Simulation summary

ZnV2O4 [I41/amd], Sn substituting for V, 1 in 8; r²SCAN; spin polarisation near the Fermi level: 49.48 %; net spin moment of the cell: 3 μB; largest spin moment on one atom: 1.732 μB